Calculated properties

formula & space group & system & method & remark & result \\
\hline
Pt$_{5}$Si$_{3}$ & Pbam, orthorhombic & - & DFT-r2SCAN & - & rigidity modulus 35 GPa; modulus of elasticity in tension 99 GPa \\
Ti3As3Te & I-43m & - & DFT-PBEsol & - & calculated E$_{g}$ 0.00 eV \\
CsPa3O2N4 & P21/m & - & r2SCAN+rVV10 & - & V/N 15.9 A^3/atom \\
LuTiO$_{3}$ & Pnma, orthorhombic & neutral point defect V$_{Lu}$ & DFT-r2SCAN & - & change in net spin moment caused by a single vacancy -3 Bohr magnetons \\
NaBa24N8F23 & Cm & - & r2SCANh & - & V/N 23.2 A^3/atom \\
Ti6Mo2N9 & Immm & - & DFT-r2SCAN & - & area-averaged γ of the equilibrium crystal shape (ECS) 1.15 J m-2; fractional area of the dominant set of symmetry-equivalent faces on the Wulff polyhedron 70 %; Wulff shape flatness 1; elongation of the equilibrium crystal habit 1.17; sphericity Ψ of the equilibrium particle shape 0.80; formation energy ΔE$_{f}$ for a 5 nm crystallite -1.377 eV/atom \\
MgCdZn$_{2}$S$_{4}$ & I$\bar{4}$2m, tetragonal & - & DFT-r2SCAN & - & magnetic moment 0.00 μB per atom \\
Ba$_{2}$SiTe$_{2}$S$_{2}$ & P2$_{1}$/m, monoclinic & - & DD-r2SCANH with spin-orbit coupling & - & calculated E$_{g}$ 2.68 eV \\
Pt$_{14}$CuGe & P2, monoclinic & - & DFT-r2SCAN & - & density 19.77 g/cm³; signed distance to the hull of all other phases (positive above) 42 meV atom⁻¹; cohesive energy (E$_{coh}$) 5.54 eV/atom; D(E$_{F}$) 1.18 per eV per atom \\
Al$_{2}$TeS$_{4}$ & I4/m, tetragonal & point defect H$_{i}$ & the study of a defect (r2SCAN, against HSE06's band edges) & - & E$_{form}$ (mid-gap Fermi level, growth conditions favoring the defect) 1.57 eV \\
tetragonal NaSc₇N₇ & P4/mmm & - & DFT-PBEsol & the magnetic order is undecided & magnetic moment 0.04 μB per atom \\
NiCuAl3 & P-3m1 & (10-12) surface & the study of adsorption in HSE06+D4 (starting from r2SCAN's structures) & - & HSE06+D4 adsorption energy of hydrogen -0.31 eV \\